Calculated properties

| Compound | Space group | Case | Theory | Remark | Result |
|---|---|---|---|---|---|
| TiSi | Pnma | V_Ti–I complex | r²SCAN | not checked against measurements; the lowest interstitial has a host atom off its site, which may take a high barrier to reach; in the undisturbed crystal it would dissolve less, bind to vacancies much more strongly and perhaps move faster; the small cell strains the interstitial, raising its energy | log10 of the vacancies per host atom needed to trap half of the I (100 °C) -72.6; log10 of the vacancies per host atom needed to trap half of the I (400 °C) -40.2; log10 of the vacancies per host atom needed to trap half of the I (800 °C) -25.1 |
| rhodium (111) surface, bare before adsorption, with 1.3 × 10¹⁴ O atoms/cm² adsorbed | - | reaction 1/2 O2(g) → O(surface), 0.75 nm^2 surface supercell | RPBE//r²SCAN+rVV10 | r2SCAN+rVV10 missed its lab check; its electronic state is in doubt; r2SCAN+rVV10's magnetism here may be an artefact | mean reaction energy (from zero up to this coverage) -1.74 eV |
| amorphous In-Zn oxide (In:Zn = 5:1) | - | O atom (bonded to 4 In; 3.36 Å from the defect) at an O vacancy (charge +2; the missing O was bonded to 3 In; nearest metals In at 2.3 Å, In at 2.4 Å, In at 2.4 Å, In at 3.2 Å and In at 3.5 Å) | LAK on r²SCAN geometries | such values missed their lab check; a learned potential made the glass | quadrupole coupling C_Q of ¹⁷O 1.79 MHz |
| Re | P63/mmc | isolated [2-1-10] wire in vacuum, 0.45 nm in diameter,, 3-atom repeat unit, axial transport at 300 K | r²SCAN | not checked against measurements; magnetic here, unlike the bulk, perhaps spuriously; functionals differ widely on its moments; another spin state competes | ballistic conductance 3.01 G₀; ballistic conductance per cross-sectional area 1.46 ×10¹⁵ S/m²; ratio to the bulk's ballistic conductance per area 1.31; ratio to the bulk's conductivity (at the same constant relaxation time) 1.08; share of the ballistic conductance in the majority spin channel 50 % |
| CoSi2 | Fm-3m | randomly placed Cu atoms on Co sites, 5.8 per 100 lattice sites, or 17% of the Co sites | GGA-PBEsol | - | density 5.05 g/cm³; volume change from the perfect crystal with as many sites (uncertain by 0.5 points or more) 1.5 % |
| Pd2Al3 | P-3m1 | unsupported (11-20) film with a thickness of 0.84 nm, made, 4-layer slab | PBEsol on rescaled r²SCAN geometries | this method missed its lab check on elements' work functions | work function 4.73 eV |
| wurtzite BeO | P63mc | Na in an interstitial position, in the energetically most favorable arrangement on its migration route | GGA-PBEsol | not checked against measurements | lowest principal value of the elastic dipole (positive if it expands the crystal) (charge +1, Fermi level at the valence band top) 14.5 eV; middle principal value of the elastic dipole (positive if it expands the crystal) (charge +1, Fermi level at the valence band top) 15.0 eV; highest principal value of the elastic dipole (positive if it expands the crystal) (charge +1, Fermi level at the valence band top) 29.3 eV |
| alpha-Al2O3 | R-3c | interstitial Ru, charge 0, spin 1, about S6 symmetry, nucleus: Ru with 2 Al at 2.20 Å and 6 O at 2.22 Å, part of the defect and with the most spin | PBEsol on HSE06 geometries | not checked against measurements; the ground state is unsure | quadrupole coupling eQVzz/h of ¹⁰¹Ru 98.5 MHz |
| Ge(110), with one H on each top Ge atom | - | etch step (*Ge)(*GeH)2Ge• + COF2(g) → (*Ge)(*GeH)2GeF + COF(g) (the dangling bond taking F from COF2), 1.36 nm² cell | r²SCAN+rVV10 | its k-points omit Γ, so the gap may be too wide | highest occupied level of the slab (before the step, relative to vacuum) -4.88 eV; lowest unoccupied level of the slab (before the step, relative to vacuum) -4.07 eV; highest occupied level of the slab (after the step, with any gaseous product gone, relative to vacuum) -5.18 eV |
| amorphous In-Zn oxide (In:Zn = 1:5) | - | Zn atom (bonded to 3 O and 1 H; to 4 O without the defect; 1.78 Å from the defect) at an O vacancy holding one H (charge +1; as H on metal; the missing O was bonded to 4 Zn; nearest metals Zn at 1.9 Å, Zn at 2.0 Å, Zn at 2.0 Å, Zn at 2.6 Å and In at 3.0 Å) | r²SCAN | not checked against measurements; a learned potential made the glass; without the cell's charged background, about 0.2 eV higher per unit of positive charge; with the core hole its sign may differ | initial-state Zn 1s binding-energy shift (relative to its element's mean in the defect-free film) 0.77 eV; initial-state Zn 1s binding-energy shift (relative to the same atom without the defect) 0.72 eV |
| h-BN | P63/mmc | antisite B on the N sublattice neighboring Mg incorporated on the B sublattice, at the measured lattice, charge +3, atom: N with 4 B at 1.55 to 1.57 Å, 1.6 Å from the defect | r²SCAN ΔSCF | such values missed their lab check | core-level N 1s binding-energy shift (relative to the perfect crystal) 4.27 eV; initial-state part of the N 1s shift (relative to the perfect crystal) 4.43 eV; final-state (screening) part of the N 1s shift (relative to the perfect crystal) -0.16 eV |
| gaseous MoCpF2 | - | name: (cyclopentadienyl)difluoromolybdenum | binary-encounter-Bethe (BEB) theory on G0W0 levels//ωB97X-D3(BJ) | not checked against measurements; a ground state's spin is unsure | peak total electron-impact ionization cross section 18.8 Å²; electron energy at the peak of the ionization cross section 83 eV |
| a-InZnO (In:Zn = 1:1) | - | In atom (with a share of the trapped electrons; neighbours O at 2.09, 2.10 and 2.18 Å; nearest metal In at 2.96 Å; 3.32 Å from the defect) at interstitial H (charge -1; as a hydroxyl; nearest metals Zn at 2.6 Å, Zn at 2.6 Å, In at 2.7 Å, In at 2.7 Å and Zn at 3.0 Å) | r²SCAN | such values missed their lab check, which had only other elements; a learned potential made the glass; it may ionize in a larger cell; metals trap two of the electrons, and in HSE06 such forms are almost never as stable as charge +1; includes a lasting rearrangement of the glass; the sign means little, as η is near 1 | quadrupole coupling C_Q of ¹¹⁵In 187 MHz; field-gradient asymmetry η 0.84 |
| monoclinic HfO2 | - | Ta incorporated on the Hf sublattice neighboring H in an interstitial position, charge +1, spin 1/2, about C1 symmetry, nucleus: Ta with 7 O at 2.06 to 2.19 Å and 1 H at 2.35 Å, part of the defect and with the most spin | r²SCAN on HSE06 geometries | this charge is never the stable one | net spin on the atom (in its Voronoi cell) 0.651 electrons |
| ZnSe | - | Au in an interstitial position | DD-RSH-CAM | a lower state may be missing; a charge may not be stable; this method missed its lab check on levels | zero phonon line (hole capture at charge 0) 2.91 eV; relaxation energy (hole capture at charge 0) 0.72 eV; mean phonon energy (hole capture at charge 0) 18 meV; classical barrier to nonradiative capture (hole capture at charge 0) 1.68 eV; emission peak if radiative (hole capture at charge 0) 2.20 eV; emission width at 300 K (hole capture at charge 0) 0.46 eV |
| Mo3Si | Pm-3n | Al migration by the vacancy mechanism, on Mo's site, paired with a vacancy of Mo | PBEsol on r²SCAN geometries | not checked against measurements | solute-vacancy binding energy (positive if they attract) 0.39 eV |